First-principles data

Formula; Space group; Functional; Energy separation between the two highest valence bands [eV]
C8H16Au2N8Zn; C2/m; r2SCAN+rVV10; 0.32
rhombohedral CdIn4P4S; R3m; r2SCAN+rVV10; 0.00
monoclinic Br6Cs2KTl3; C2/m; r2SCAN+rVV10; 0.01
RbK2Tl2Cl5; Immm; r2SCAN+rVV10; 0.30